DFT results

formula	symmetry	theory	result
Lu2O2Te	#164	r2SCAN	crystallographic density Dx 9.488 g/cm³; mean nearest-neighbour distance 2.388 angstrom; cell length a 3.818 angstrom; c-axis lattice parameter 7.063 angstrom; ⟨d⟩ from the Te site to its 6 NNs 3.087 angstrom
BaCdSr2Te4	#65	r2SCAN	crystallographic density Dx 5.293 g/cm³; mean nearest-neighbour distance 3.240 angstrom; cell length a 9.368 angstrom; b 13.37 angstrom; c-axis lattice parameter 4.686 angstrom; ⟨d⟩ from the Cd site to its 6 NNs 3.158 angstrom
ordered GeS0.2Te0.8	#12	r2SCAN	crystallographic density Dx 5.974 g/cm³; mean nearest-neighbour distance 2.862 angstrom; cell length a 13.73 angstrom; b 4.154 angstrom; c-axis lattice parameter 10.13 angstrom; angle between the a and c axes of the conventional cell 119.4 deg
AsIn3P2Te3Zn3	#8	HSE06	crystallographic density Dx 5.287 g/cm³; mean nearest-neighbour distance 2.499 angstrom; cell length a 7.403 angstrom; b 12.82 angstrom; c-axis lattice parameter 7.437 angstrom; angle between the a and c axes of the conventional cell 109.4 deg
thortveitite-type Ge2O7Sc2	#12	r2SCAN	crystallographic density Dx 4.203 g/cm³; mean nearest-neighbour distance 1.804 angstrom; cell length a 6.568 angstrom; b 8.700 angstrom; c-axis lattice parameter 4.921 angstrom; angle between the a and c axes of the conventional cell 102.7 deg
Br6Mg2Sr	#189	r2SCAN	crystallographic density Dx 4.142 g/cm³; mean nearest-neighbour distance 2.773 angstrom; cell length a 7.341 angstrom; c-axis lattice parameter 5.288 angstrom; ⟨d⟩ from the Mg site to its 9 NNs 3.182 angstrom
SnGe4Pb7	P3m1	r2SCAN	crystallographic density Dx 9.001 g/cm³; mean nearest-neighbour distance 2.922 angstrom; cell length a 3.454 angstrom; c-axis lattice parameter 33.20 angstrom; ⟨d⟩ from the Pb site to its 4 NNs 3.331 angstrom
CdCu2O4Zn	#121	PBEsol	crystallographic density Dx 6.981 g/cm³; mean nearest-neighbour distance 1.988 angstrom; cell length a 5.320 angstrom; c-axis lattice parameter 6.201 angstrom; ⟨d⟩ from the Cu site to its 4 NNs 1.937 angstrom
I2K3N4Na	#8	r2SCAN	crystallographic density Dx 2.762 g/cm³; mean nearest-neighbour distance 2.178 angstrom; cell length a 15.33 angstrom; b 4.491 angstrom; c-axis lattice parameter 7.927 angstrom; angle between the a and c axes of the conventional cell 97.53 deg
AuCdRhY	#47	r2SCAN	crystallographic density Dx 10.77 g/cm³; mean nearest-neighbour distance 2.873 angstrom; cell length a 3.646 angstrom; b 4.440 angstrom; c-axis lattice parameter 4.773 angstrom; ⟨d⟩ from the Cd site to its 12 NNs 3.045 angstrom
CdClIO2PbSr	#8	r2SCAN	crystallographic density Dx 5.818 g/cm³; mean nearest-neighbour distance 2.442 angstrom; cell length a 12.28 angstrom; b 4.036 angstrom; c-axis lattice parameter 8.109 angstrom; angle between the a and c axes of the conventional cell 121.3 deg
CuGeLaY	#38	PBEsol	crystallographic density Dx 6.424 g/cm³; cell length a 4.199 angstrom; b 4.164 angstrom; c-axis lattice parameter 10.76 angstrom
CuIn2Pd	#225	r2SCAN	crystallographic density Dx 9.714 g/cm³; mean nearest-neighbour distance 2.810 angstrom; cell length a 6.489 angstrom; ⟨d⟩ from the Cu site to its 8 NNs 2.810 angstrom
AlIrZn2	#119	r2SCAN	crystallographic density Dx 10.58 g/cm³; mean nearest-neighbour distance 2.666 angstrom; cell length a 3.770 angstrom; c-axis lattice parameter 7.727 angstrom; ⟨d⟩ from the Al site to its 12 NNs 2.688 angstrom
Cl2Pb2Te	#166	r2SCAN+rVV10	crystallographic density Dx 6.402 g/cm³; mean nearest-neighbour distance 2.985 angstrom; cell length a 4.483 angstrom; c-axis lattice parameter 27.40 angstrom; ⟨d⟩ from the Cl site to its 3 NNs 2.921 angstrom
C4V3Zr	#47	PBEsol	crystallographic density Dx 6.218 g/cm³; mean nearest-neighbour distance 2.079 angstrom; cell length a 3.006 angstrom; b 4.272 angstrom; c-axis lattice parameter 6.075 angstrom; ⟨d⟩ from the V site to its 6 NNs 2.118 angstrom
AsK3Na6P2	#71	r2SCAN	crystallographic density Dx 2.298 g/cm³; mean nearest-neighbour distance 3.114 angstrom; cell length a 5.113 angstrom; b 7.228 angstrom; c-axis lattice parameter 15.33 angstrom; mean nearest-neighbour (NN) distance of phosphorus for a coordination number of 8 3.116 angstrom
CoIr5	#123	PBEsol	crystallographic density Dx 20.98 g/cm³; mean nearest-neighbour distance 2.633 angstrom; cell length a 2.690 angstrom; c-axis lattice parameter 11.15 angstrom; ⟨d⟩ from the Ir site to its 12 NNs 2.682 angstrom
Ga3PAs2	Cmc21	r2SCAN	crystallographic density Dx 4.937 g/cm³; mean nearest-neighbour distance 2.391 angstrom; cell length a 11.82 angstrom; b 6.827 angstrom; c-axis lattice parameter 6.500 angstrom; ⟨d⟩ from the Ga site to its 4 NNs 2.422 angstrom
Al2GeO6Zn	#146	HSE06	crystallographic density Dx 5.265 g/cm³; mean nearest-neighbour distance 1.872 angstrom; cell length a 4.876 angstrom; c-axis lattice parameter 13.23 angstrom; ⟨d⟩ from the Al site to its 6 NNs 1.922 angstrom
Hf2Pt2Se7Te	P3m1	r2SCAN+rVV10	crystallographic density Dx 8.180 g/cm³; mean nearest-neighbour distance 2.611 angstrom; cell length a 3.770 angstrom; c-axis lattice parameter 23.54 angstrom; ⟨d⟩ from the Hf site to its 6 NNs 2.673 angstrom
Ge2Li3NaSe8Zn2	#1	PBEsol	crystallographic density Dx 4.117 g/cm³; mean nearest-neighbour distance 2.430 angstrom; cell length a 6.574 angstrom; b 6.827 angstrom; c-axis lattice parameter 8.551 angstrom; mean nearest-neighbour (NN) distance of lithium for a coordination number of 4 2.557 angstrom
Al4Ga3Sr2Zn	#115	r2SCAN	crystallographic density Dx 4.417 g/cm³; mean nearest-neighbour distance 2.750 angstrom; cell length a 4.362 angstrom; c-axis lattice parameter 11.02 angstrom; ⟨d⟩ from the Sr site to its 16 NNs 3.428 angstrom
Hf2Si3Ge5	R3m	r2SCAN	crystallographic density Dx 5.570 g/cm³; mean nearest-neighbour distance 2.448 angstrom; cell length a 3.994 angstrom; c-axis lattice parameter 52.09 angstrom; ⟨d⟩ from the Hf site to its 4 NNs 2.621 angstrom